* NdPdCd$_2$ [Cmcm, No. 63]: DFT (r2SCAN) elastic stiffness C11 105 GPa, elastic stiffness C12 59.7 GPa, elastic stiffness C13 78.0 GPa, elastic stiffness C22 136 GPa, elastic stiffness C23 53.5 GPa, elastic stiffness C33 98.2 GPa
* BiSc$_2$MoO$_8$ [Cmmm, No. 65]: DFT (r2SCAN) elastic stiffness C44 74.3 GPa, elastic stiffness C55 89.7 GPa, elastic stiffness C66 32.7 GPa